[transition-state theory on optB88-vdW//r2SCAN+rVV10 (no better than guessing on published processes)] clean Mo(110) vs. amorphous SiO₂ with 4.1 OH/nm², initial uptake of tricarbonyl(cycloheptatriene)molybdenum after the inhibitor acetylacetone (enol) (100 Pa; a layer with a one-molecule gap in each cell wherever it stays), precursor partial pressure 10 Pa (remark: r2SCAN+rVV10 missed its lab check on sticking probabilities; first steps on ideal surfaces, not a film's selectivity; one patch of a glass that a learned potential made; the limits are for a further step that takes 1 s or no time; the slab has a lower form; this approach missed its lab check on selectivity; uptake on Mo(110) is rough; uptake on SiO2 may be too low): lower bound on the uptake rate on Mo(110) relative to that on SiO₂ at 150 °C, as log10 = -9.1, lower bound on the uptake rate on Mo(110) relative to that on SiO₂ at 250 °C, as log10 = -8.5, lower bound on the uptake rate on Mo(110) relative to that on SiO₂ at 350 °C, as log10 = -9.6, upper limit of log10(R_Mo(110)/R_SiO₂) for uptake at 150 °C = 3.7, upper limit of log10(R_Mo(110)/R_SiO₂) for uptake at 250 °C = 6.5, upper limit of log10(R_Mo(110)/R_SiO₂) for uptake at 350 °C = 8.1